Calculated properties

At the r2SCAN level, ordered PtGa0.5Al0.5(100) surface [P2_1] (remark: on (100), C next to Pt, O to Al, Ga and Pt) shows a r²SCAN co-adsorption energy of adjacent CO2 fragments of -0.33 eV. At the r2SCAN level, MgNi26Pd2In8Ga3N8(001) surface [Pm] (remark: on the MgNi2In3 side of (001), C next to Ni, O to In, Mg and Ni) shows a r²SCAN co-adsorption energy of adjacent CO2 fragments of -0.87 eV. At the r2SCAN level, Pd16B3(001) surface [C2/c] (remark: on the Pd8B side of (001), C next to Pd, O to B and Pd) shows a r²SCAN co-adsorption energy of adjacent CO2 fragments of -1.00 eV. According to r2SCAN, the (001) surface of Pd6B [Pmn21] (remark: on the B side of (001), C next to Pd, O to B and Pd) has a r²SCAN co-adsorption energy of adjacent CO2 fragments of -0.31 eV. According to r2SCAN, Li2Pd4GeSi(001) surface [P2_1/m] (remark: on (001), C next to Pd, O to Ge, Li and Pd) has a r²SCAN co-adsorption energy of adjacent CO2 fragments of 0.15 eV. At the r2SCAN level, ordered Ni3Ge0.5Si0.5(112) surface [P4/mmm] (remark: on (112), C next to Ni, O to Ni and Si) shows a r²SCAN co-adsorption energy of adjacent CO2 fragments of -1.55 eV. At the r2SCAN level, η-AuSn4(010) surface [Ccce] (remark: on (010), nearest to Sn) shows a r²SCAN co-adsorption energy of adjacent CO2 fragments of 0.86 eV.